{"formula": "Cu3Ni2La3", "sg": "Cmcm", "xc": "DFT-r2SCAN", "mean net atomic charge of La from Bader analysis [e]": 1.34, "mean net atomic charge of Ni from Bader analysis [e]": -0.85, "mean net atomic charge of Cu from Bader analysis [e]": -0.77}
{"formula": "KRuIO6", "sg": "P312", "xc": "DFT-r2SCAN", "electric field gradient Vzz at O [×10²¹ V/m²]": 12.0, "O quadrupolar asymmetry parameter ηQ": 0.72, "magnitude of e²qQ/h at the O site [MHz]": 7.42, "position of the highest-frequency peak in the oxygen NQR spectrum [MHz]": 2.06}
{"formula": "IrNiHf", "sg": "P63/mmc", "xc": "DFT-r2SCAN", "⟨V_Bader⟩(Hf) [Å^3]": 11.8, "⟨V_Bader⟩(Ni) [Å^3]": 12.7, "⟨V_Bader⟩(Ir) [Å^3]": 19.6}
{"formula": "PaMg3Rb2F12", "sg": "R-3m", "xc": "DFT-r2SCAN", "magnetic moment per atom [μB per atom]": 0.06}